Computed values

Crystal; Symmetry; System; Functional; Remark; Anisotropic ¹⁸³W hyperfine coupling constant b (A∥ = a + 2b) [MHz]
monoclinic HfO2; P21/c; Ba on Hf's site next to W on Hf's site, charge -1, spin 1/2, about C1 symmetry, nucleus: W with 6 O at 1.76 to 2.11 Å, part of the defect and with the most spin; PBEsol on HSE06 geometries; "transition-metal guests' couplings missed their lab check; the orbital term is left out, and may be large; the isotropic part lacks core polarization"; -36.7
zinc blende gallium arsenide; -; point defect W_i, charge +1, spin 1/2, about C3v symmetry, nucleus: W with 4 Ga at 2.57 to 2.74 Å and 6 As at 2.78 to 2.89 Å, part of the defect and with the most spin; DD-PBE0 on HSE06 geometries; "transition-metal guests' couplings missed their lab check; the orbital term is left out, and may be large; the isotropic part lacks core polarization"; 17.1
InGaZnO4; P2/m; N on O's site next to W on In's site, Ga and Zn ordered in rows, charge +1, spin 1/2, on the In site with 6 O at a mean 2.19 Å and the O site with 1 Ga and 3 In at a mean 2.15 Å, about Cs symmetry, nucleus: W with 1 N at 1.80 Å and 5 O at 2.02 to 2.33 Å, part of the defect and with the most spin; DD-PBE0 on HSE06 geometries; "transition-metal guests' couplings missed their lab check; sensitive to the k-mesh; rough, as it's sensitive to the k-mesh; the orbital term is left out, and may be large; the isotropic part lacks core polarization"; -33.2